DFT results

* charge-compensated Ga-doped tetragonal Hf0.5Zr0.5O2 (P42/nmc) with Ga on 12.5% of cation sites and vacancies on 3.12% of O sites, clamped to the polar phase's (001) plane at +2% biaxial strain, in its own lowest orientation, one quasi-random Hf14Zr14Ga4O62 cell: r²SCAN+rVV10 (remark: the tetragonal cell is distorted, and is tetragonal only on average) effective number of nearest neighbors of Ga 4.0, mean bond length of gallium atoms 1.877 angstrom, effective number of nearest neighbors of Hf 6.1, mean bond length of hafnium atoms 2.120 angstrom, effective number of nearest neighbors of Zr 6.2, mean bond length of zirconium atoms 2.142 angstrom
* zincblende GaN with 25% Lu cation substitution, stress-free, one quasi-random Ga36Lu12N48 cell: r²SCAN+rVV10 effective number of nearest neighbors of Ga 4.0, mean bond length of gallium atoms 1.965 angstrom, effective number of nearest neighbors of Lu 4.0, mean bond length of lutetium atoms 2.154 angstrom, effective number of nearest neighbors of N 3.8, mean bond length of nitrogen atoms 1.995 angstrom